Calculated properties

- BaPbO3 in R-3: DFT-HSE06 calculated E$_g$ 2.8 eV